Calculations on a-InAsSe (atomic ratio In:As:Se = 16:7:77) with r²SCAN with HSE06's shift (remark: a learned potential made the glass) yield an index of refraction at 1550 nm of 2.911. With r²SCAN+D3, we obtain for a-GeSiSe (atomic ratio Ge:Si:Se = 23:7:70) (remark: a learned potential made the glass) a calculated bandgap without tail states of 1.78 eV. Calculations on a-GeSe (atomic ratio Ge:Se = 34:66) with r²SCAN+rVV10 (remark: a learned potential made the glass) yield a density ρ of 4.195 g cm⁻³, a Young's modulus (Y) of 16.2 GPa, a mean coordination of 2.67 and a formation energy relative to the pure elements of -0.193 eV/atom. With r²SCAN+rVV10, we obtain for a-Ti–Ta–O (18.7 at.% Ti, 12.5 at.% Ta and 68.8 at.% O) (remark: a learned potential made the glass) a density ρ of 5.652 g cm⁻³, a Young's modulus (Y) of 98.2 GPa, an average cation CN of 5.56, a mean bond length of 1.943 Å and a formation energy relative to the pure elements of -3.16 eV/atom. With DFT-r2SCAN, we obtain for a-Si–Ca–Al–O (17.5 at.% Si, 15.9 at.% Ca, 6.3 at.% Al and 60.3 at.% O) (remark: a learned potential made the glass) a static k value of 8.53. With r²SCAN+D3, we obtain for a-AsSe (atomic ratio As:Se = 27:73) (remark: a learned potential made the glass) an energy of formation (E_form) of 0.00932 eV/atom. With r²SCAN with HSE06's shift, we obtain for a-Sn–Si–Al–Zr–O (17.3 at.% Sn, 8 at.% Si, 7.6 at.% Al, 1.7 at.% Zr and 65.4 at.% O) (remark: a learned potential made the glass) an index of refraction at 633 nm of 1.854. With DFT-r2SCAN, we obtain for a-Sn–Ga–In–O (19.8 at.% Sn, 9 at.% Ga, 7.2 at.% In and 64 at.% O) (remark: a learned potential made the glass) a static k value of 13.7. With r²SCAN+rVV10, we obtain for a-Si–Al–O–N (37.4 at.% Si, 3.7 at.% Al, 15.9 at.% O and 43 at.% N) (remark: a learned potential made the glass) a density ρ of 2.961 g cm⁻³, a Young's modulus (Y) of 217 GPa, an average cation CN of 4.00, a mean bond length of 1.729 Å and a formation energy relative to the pure elements of -1.52 eV/atom. With DFT-r2SCAN, we obtain for a-Hf–Y–Sr–O (19.9 at.% Hf, 13.2 at.% Y, 3.7 at.% Sr and 63.2 at.% O) (remark: a learned potential made the glass) a static k value of 18.3. Calculations on amorphous Si72Ca17Mg11 oxynitride with 59% N with r²SCAN+rVV10 (remark: a learned potential made the glass) yield a density ρ of 2.885 g cm⁻³, a Young's modulus (Y) of 141 GPa, an average cation CN of 4.40, a mean bond length of 1.928 Å and a formation energy relative to the pure elements of -1.90 eV/atom. With r²SCAN+rVV10, we obtain for a-Hf–Al–Ti–Si–O (9.4 at.% Hf, 9.1 at.% Al, 8.4 at.% Ti, 8 at.% Si and 65.2 at.% O) (remark: a learned potential made the glass) a density ρ of 5.032 g cm⁻³, a Young's modulus (Y) of 122 GPa, an average cation CN of 5.13, a mean bond length of 1.908 Å and a formation energy relative to the pure elements of -3.30 eV/atom. Calculations on a-Sn–Zn–W–O (17.6 at.% Sn, 17.6 at.% Zn, 3.1 at.% W and 61.8 at.% O) with r²SCAN+rVV10 (remark: a learned potential made the glass) yield a density ρ of 6.342 g cm⁻³, a Young's modulus (Y) of 108 GPa, an average cation CN of 5.18, a mean bond length of 2.025 Å and a formation energy relative to the pure elements of -1.75 eV/atom. With r²SCAN+rVV10, we obtain for a-In–Si–Ga–O (26.2 at.% In, 7.3 at.% Si, 5 at.% Ga and 61.5 at.% O) (remark: a learned potential made the glass) a density ρ of 5.907 g cm⁻³, a Young's modulus (Y) of 103 GPa, an average cation CN of 5.19, a mean bond length of 2.048 Å and a formation energy relative to the pure elements of -2.06 eV/atom. With r²SCAN with HSE06's shift, we obtain for a-GeSiTeSe (atomic ratio Ge:Si:Te:Se = 28:17:29:26) (remark: a learned potential made the glass; this method failed a lab check: Tauc gap, between like materials) a calculated optical gap E_opt from Tauc extrapolation of 0.891 eV. With DFT-r2SCAN, we obtain for a-Si–Y–O–N (40.2 at.% Si, 2.6 at.% Y, 3.4 at.% O and 53.8 at.% N) (remark: a learned potential made the glass) a static k value of 8.95. With r²SCAN+D3, we obtain for amorphous As24Se76 (remark: a learned potential made the glass) an energy of formation (E_form) of 0.0227 eV/atom. Calculations on a-Sn–Ga–O (25.8 at.% Sn, 9.1 at.% Ga and 65.2 at.% O) with r²SCAN with HSE06's shift (remark: a learned potential made the glass) yield an index of refraction at 633 nm of 2.046. Calculations on a-Hf–Al–Ta–O (11.7 at.% Hf, 11.4 at.% Al, 10.4 at.% Ta and 66.5 at.% O) with DFT-r2SCAN (remark: a learned potential made the glass) yield a static k value of 15.2. With r²SCAN with HSE06's shift, we obtain for a-Zr–Y–O (25.5 at.% Zr, 9.4 at.% Y and 65.1 at.% O) (remark: a learned potential made the glass) a calculated optical gap E_opt from Tauc extrapolation of 5.06 eV and an index of refraction at 633 nm of 2.133. With r²SCAN+rVV10, we obtain for amorphous Sb28Ge13Se59 (remark: a learned potential made the glass) a density ρ of 4.922 g cm⁻³, a Young's modulus (Y) of 19.1 GPa, a mean coordination of 2.59, a mean bond length of 2.557 Å and a formation energy relative to the pure elements of -0.182 eV/atom. Calculations on a-AsTeSe (atomic ratio As:Te:Se = 31:29:40) with r²SCAN with HSE06's shift (remark: a learned potential made the glass) yield an index of refraction at 1550 nm of 3.425. With DFT-r2SCAN, we obtain for a-GeSeS (atomic ratio Ge:Se:S = 30:55:15) (remark: a learned potential made the glass) a static k value of 7.24. Calculations on amorphous Co66B18Hf16 with DFT-r2SCAN (remark: a learned potential made the glass) yield a density ρ of 10.14 g cm⁻³, a mean coordination of 12.0, a mean bond length of 2.516 Å and a formation energy relative to the pure elements of -0.125 eV/atom.